First-principles data

| Compound | Space group | Functional | CBM effective mass [m_e] |
|---|---|---|---|
| NbTl3Se4 | I-43m | r²SCAN+rVV10 | 1.60 |